amorphous 75SiO$_2$-13.1B$_2$O$_3$-11.9Al$_2$O$_3$ (mol%)
functional: DFT (r2SCAN)
remark: a learned potential made the glass
ε$_s$: 4.36

amorphous 56.5SiO$_2$-30.5CaO-13Al$_2$O$_3$ (mol%)
functional: DFT (r2SCAN)
remark: a learned potential made the glass
ε$_s$: 7.09